Calculated properties

## TaW$_2$ (space group Fmmm, no. 69), (0 0 1) slab, 13.5-Å-thick slab
GGA-PBE results
surface energy: 3.37 J m⁻²

## GeSnO$_4$ (space group Cmmm, no. 65), (0 1 0) slab, 9.8-Å-thick slab
PBE+D3(BJ) results
remark: doubtful: it includes the strain energy of another functional's geometry
surface energy: 1.43 J m⁻²

## tetragonal scheelite BiVO4 (space group I41/a), (001) surface, 8.7 Å film
PBE+U results
surface energy: 0.49 J m⁻²

## cubic strontium fluoride (space group Fm$\bar{3}$m, no. 225), (1 1 1) slab, 6.6-Å-thick slab
r²SCAN results
surface energy: 0.44 J m⁻²
experiment: surface energy = 0.42 J/m² (single crystal, (111) face, cleavage)

## platinum diantimonide (space group P$\bar{3}$m1, no. 164), (11$\bar{2}$0) slab, 5.9-Å-thick slab
GGA-PBE results
remark: doubtful: it includes the strain energy of another functional's geometry
surface energy: 0.80 J m⁻²

## WReCo$_2$P$_2$ (space group Pmn2$_1$, no. 31), (1 0 0) slab, 3.8-Å-thick slab
GGA-PBEsol results
remark: doubtful: it includes the strain energy of another functional's geometry
surface energy: 2.68 J m⁻²

## GeSiO$_4$ (space group I4$_1$md, no. 109), (1 1 0) slab, 8.6-Å-thick slab
MACE-MPA-0 (machine-learned potential) results
surface energy: 0.93 J m⁻²

## zinc-blende HfC (space group F-43m), (110) surface, 7.1 Å film
LDA results
remark: doubtful: it includes the strain energy of another functional's geometry
surface energy: 2.25 J m⁻²
experiment: HfC (phase not stated): mean surface energy = 1.825 J/m² (1773 K, multiphase equilibrium)

## PtNiTe2 (space group P-3m1), (10-10) surface, 14.5 Å film
MACE-MPA-0 (machine-learned potential) results
surface energy: 0.30 J m⁻²

## TiTaGe2Si2 (space group F222), (110) surface, 4.2 Å film
GGA-PBEsol results
surface energy: 1.51 J m⁻²

## Al3As2Sb (space group Imm2), (100) surface, 4.1 Å film
MACE-MPA-0 (machine-learned potential) results
surface energy: 0.53 J m⁻²

## 1T-platinum ditelluride, (11$\bar{2}$0) slab, 8.1-Å-thick slab
PET-MAD-S 1.6 (machine-learned potential) results
surface energy: 0.83 J m⁻²

## ZnAg$_3$ (space group P6$_3$/mmc, no. 194), (0001) slab, 4.6-Å-thick slab
GGA-PBEsol results
surface energy: 0.93 J m⁻²

## full-Heusler MnCo$_2$Si, (1 1 0) slab, 7.9-Å-thick slab
GGA-PBE results
remark: doubtful: it includes the strain energy of another functional's geometry
surface energy: 2.33 J m⁻²

## SrCu$_2$Ga (space group R$\bar{3}$m, no. 166), (11$\bar{2}$0) slab, 8.4-Å-thick slab
GGA-PBE results
remark: doubtful: it includes the strain energy of another functional's geometry
surface energy: 0.90 J m⁻²

## Ga$_2$GeSiO$_7$ (space group Cm, no. 8), (0 1 0) slab, 12.2-Å-thick slab
PET-OMAD-S (machine-learned potential) results
surface energy: 1.31 J m⁻²